Simulation summary

Task: estimate the r²SCAN+rVV10//rev-vdW-DF2 result for MoCl4 on Mo(321) with 7.2 preadsorbed Cl atoms per nm² (supercell area of 1.11 nm²) (remark: the same calculation in rev-vdW-DF2 missed its lab check on clean surfaces; the layer rearranges into a higher form than its reference, and a lower one may exist; an adsorbed state may be short-lived; it may split as it lands).
Answer: adsorption energy (negative if bound) -3.45 eV and change in adsorption energy from the clean surface (positive if weaker) 2.76 eV

Task: estimate the r²SCAN+rVV10//rev-vdW-DF2 result for RuOF4 on Ru(0001) with 11.8 preadsorbed Si atoms per nm² (supercell area of 1.02 nm²) (remark: the same calculation in rev-vdW-DF2 missed its lab check on clean surfaces; the surface itself rearranges; an adsorbed state may be short-lived; it may split as it lands; the layer has a lower arrangement that the search missed).
Answer: adsorption energy (negative if bound) -8.27 eV and change in adsorption energy from the clean surface (positive if weaker) -2.86 eV